Simulation summary

crystal  space group  system  theory  result
La8Bi7IO32  #1  -  DFT-r2SCAN  ΔHf -2.10 eV/atom
Ta2WC3  Pnma  -  DFT-r2SCAN  density 14.79 g cm⁻³; energy relative to competing phases 57 meV/atom; cohesive energy 8.25 eV/atom; electronic DOS g(EF) 0.13 per eV per atom
PbB2O4  Pbcn  (102) surface  DFT-r2SCAN  surface energy γ 0.25 J m⁻²
Na2B5C2N3  #5  -  DFT-r2SCAN  ΔHf -0.80 eV/atom
Si3As2H6  #199  -  DFT-r2SCAN  calculated min. direct gap 4.42 eV
In8Ga23IrO48 (indium gallium iridium oxide)  #1  -  DFT-HSE06  average volume per atom 11.4 Å3/atom
Cs2Ca2BiSb (cesium calcium bismuth antimonide)  #99  -  DFT-HSE06  calculated min. direct gap 2.08 eV; calculated band gap with SOC 1.58 eV
Sc10Zr5Ru10Ag9Si  #79  -  DFT-r2SCAN  net magnetic moment μ 0.00 μB/atom
Na2Si2Se5  #63  -  DFT-HSE06  calculated E_gap 3.49 eV
Ba2La2Bi3 intermetallic  #198  -  r2SCAN+rVV10  ΔHf -1.14 eV/atom
Ti13S24 (titanium sulfide)  #2  -  DFT-r2SCAN  B0 46 GPa
ScRhSi (scandium rhodium silicide)  #62  -  DFT-r2SCAN  average volume per atom 15.9 Å3/atom